Simulation summary

Formula, Space group, System, Method, Result
monoclinic Cu2CdSiS2Te2, "C2, No. 5", under uniaxial strain of -2% in the [001] direction, BEEF-vdW, strain energy per atom 1.240 meV/atom; applied uniaxial stress (σ > 0 for tension) -0.803 GPa
tetragonal rutile tin(IV) oxide, -, +2% biaxial (100) strain at constant perpendicular cell length, PBEsol, strain energy per atom 12.73 meV/atom; mean in-plane stress σ∥ (positive = tensile) 8.411 GPa